| Compound | Symmetry | Case | Functional | Remark | Calculated band gap [eV] |
|---|---|---|---|---|---|
| rhombohedral LaBiAl2O6 | R32 | - | PBE0@PBE | - | 4.56 |
| MgHg2ZnSe4 | Pmm2 | on the lattice of MgHg2ZnS4 | MS2 | - | 0.73 |
| monoclinic Ge4ScBi3Te10 | Pm | - | r2SCANh | doubtful: the step to a band edge, which was taken from another method's bands, may not hold here | 1.08 |
| hexagonal MoVS2Se2 | P-6m2 | ε_biax = +2.4% in the (0001) plane, all other strains zero | SCAN | doubtful: the gap is so narrow that the bands may be crossed or inverted | 0.13 |
| Si2CGe | I-42d | +2% biaxial strain in the (001) plane, other dimensions held | PBE0@PBE | - | 1.57 |
| monoclinic Mo4S4SeTe3 | Pm | (001) plane strained biaxially by +1% | PBE0@PBE | - | 1.79 |
| monoclinic In3GaSe4 | Pm | uniaxial strain ∥ [100]: -3.6% | r2SCAN+D4 | - | 0.94 |
| beta-MoSi2 | - | - | HSEsol | - | 0.54 |